Calculated properties

compound & system & functional & remark & log10 of the net rate per site in s⁻¹, ignoring competing reactions (150 °C) & log10 of the net rate per site in s⁻¹, ignoring competing reactions (250 °C) & log10 of the net rate per site in s⁻¹, ignoring competing reactions (350 °C) \\
\hline
amorphous SiO2 with 4.1 OH per nm² & reaction [C4H12NSi]* + Mo(cht)(CO)3 → [C4H12NSi]Mo(cht)(CO)2* + CO (Mo(cht)(CO)3 = tricarbonyl(cycloheptatriene)molybdenum) at a full inhibitor layer of bis(dimethylamino)dimethylsilane (bound by SiMe2(NMe2)2 + H* → SiC4H12N* + C2H7N; 2.1 per nm²), 1.45 nm² cell, gas at 10 Pa & transition-state theory on HSE06-D3(BJ)//r2SCAN+rVV10 & not checked against measurements; from a constrained structure, not a true saddle; one patch of a glass that a learned potential made; the reference layer relaxed to a lower form; the slab has a lower form; with estimated vibrations & -10.5 & -8.8 & -7.6 \\